KNaTa2O6 in Amm2, neutral Na-on-K antisite, 40-atom cell, from the pure elements | r2SCAN+D3(BJ)-ATM | formation energy: 0.3 eV
WSeTe in Pmmn, neutral Te vacancy, 24-atom cell, from the pure elements | r2SCAN+rVV10 | formation energy: 3.0 eV